DFT results

DFT-r2SCAN gives EuI2 (#62) a net magnetization of 2.3 μB/atom.